Formula, Symmetry, Case, Method, Remark, Mean electron effective mass [m_e]
FrAg2CuS2, C2/m, -, GGA-PBEsol, -, 0.45
Li2SnGeS4, No. 8, "-1.5% biaxial strain in (100), no Poisson relaxation", LAK, doubtful, 0.57